According to DFT-r2SCAN, Mg2SbN3 (space group C2/m) has a bulk modulus B of 168 GPa.
At the a photodiode's simulation (drift-diffusion, with HSE06's gap and AMSET on r2SCAN's bands) level, irarsite (IrAsS) (space group P2₁3, No. 198) shows an efficiency-bandwidth product of 0.00 GHz and a QE at 670 nm of 0.00 %.